DFT results

ordered Hf0.5Ti0.5S3, 2D form, -2% in-plane biaxial strain
functional: PBE
remark: doubtful: the gap is so narrow that the bands may be inverted
direction-averaged hole mass mh (harmonic mean): 0.363 m₀

ordered ScSbSe0.5Te2.5 [R3m]
functional: optB88-vdW
remark: doubtful: the gap is so narrow that the bands may be inverted
direction-averaged hole mass mh (harmonic mean): 0.186 m₀

ordered Na0.5Li0.5NbO3 [R3]
functional: GLLB-SC
direction-averaged hole mass mh (harmonic mean): 3.555 m₀

Sr2H3I [P-3m1], -2% uniaxial strain parallel to [1-100]
functional: LDA
direction-averaged hole mass mh (harmonic mean): 0.263 m₀
energy relative to the unstrained structure: 1.584 meV atom⁻¹
uniaxial tensile stress (negative in compression): -1.291 GPa

Ga3AlO6 [R3]
functional: LDA
direction-averaged hole mass mh (harmonic mean): 1.502 m₀

ordered MoSe0.5S1.5 [P3m1]
functional: LDA
direction-averaged hole mass mh (harmonic mean): 0.796 m₀

ferroelectric lithium metaniobate
functional: PBEsol
direction-averaged hole mass mh (harmonic mean): 1.838 m₀

In2Ga3P4As [Imm2]
functional: revPBE
direction-averaged hole mass mh (harmonic mean): 0.155 m₀

layered perovskite distrontium titanate, +1% isotropic strain within the (110) plane
functional: PW91
remark: doubtful
direction-averaged hole mass mh (harmonic mean): 1.496 m₀

ZrSi2O6 [C222]
functional: PBEsol
remark: doubtful
direction-averaged hole mass mh (harmonic mean): 1.944 m₀

Ca2ZnN2 [I4/mmm]
functional: LDA (VWN)
direction-averaged hole mass mh (harmonic mean): 0.766 m₀

SnTiN2Cl2 [Pmm2]
functional: WC
remark: doubtful
direction-averaged hole mass mh (harmonic mean): 0.577 m₀

rutile-type vanadium difluoride, -0.5% isotropic strain within the (001) plane
functional: PBE+U
direction-averaged hole mass mh (harmonic mean): 3.052 m₀
largest single-site spin moment (m_max): 2.789 μ_B
energy relative to the unstrained structure: 0.273 meV atom⁻¹
mean in-plane normal stress in the tension-positive convention: -0.649 GPa

cassiterite (tin(IV) oxide)
functional: PBE
direction-averaged hole mass mh (harmonic mean): 1.462 m₀

hawleyite (cadmium monosulfide), external pressure of 4 GPa
functional: PBEsol
direction-averaged hole mass mh (harmonic mean): 0.274 m₀
experimental value: CdS (wurtzite, P63mc) at ambient pressure: hole mass = 0.8 m_e

potassium chlorostannate [Fm-3m], -1.2% uniaxial strain parallel to [110]
functional: r2SCAN
remark: doubtful
direction-averaged hole mass mh (harmonic mean): 1.167 m₀

platinum(IV) selenide, 2D form, uniaxially strained in-plane by -1.2%, normal to a shortest lattice vector
functional: GLLB-SC
direction-averaged hole mass mh (harmonic mean): 1.317 m₀

Bi3SbTe6, 2D form, +0.8% in-plane biaxial strain
functional: r2SCAN
remark: doubtful
direction-averaged hole mass mh (harmonic mean): 0.564 m₀

CuAu-ordered Al0.5In0.5As, +0.8% uniaxial strain parallel to [110]
functional: PBEsol+D3
direction-averaged hole mass mh (harmonic mean): 0.122 m₀
energy relative to the unstrained structure: 0.277 meV atom⁻¹
uniaxial tensile stress (negative in compression): 0.463 GPa

Sr2TiSnO6 [P4/m]
functional: PBE
direction-averaged hole mass mh (harmonic mean): 1.134 m₀

germanium(II) sulfide, 2D form, -1.2% in-plane biaxial strain
functional: PBE
direction-averaged hole mass mh (harmonic mean): 0.353 m₀
energy relative to the unstrained structure: 1.818 meV atom⁻¹
mean in-plane 2D stress (positive = tensile): -0.601 N/m

ordered Ga0.5Al0.5Sb [P3m1]
functional: WC
direction-averaged hole mass mh (harmonic mean): 0.077 m₀

ordered In0.4Al0.6As [C2], (001) in-plane biaxial strain of +2%, no out-of-plane cell relaxation
functional: PBE+D3(BJ)
direction-averaged hole mass mh (harmonic mean): 0.105 m₀

NaLiTa2O6 [Cmmm]
functional: PBEsol
remark: doubtful
direction-averaged hole mass mh (harmonic mean): 1.687 m₀